DFT results

According to HSE06, a sheet of TiSe₂ (in the TiS₂ lattice) has a calculated band gap of 0.0 eV. According to MACE-MPA-0 (machine-learned potential), HfNb3C2N2 in P-6m2 has a formation energy of -0.9 eV/atom.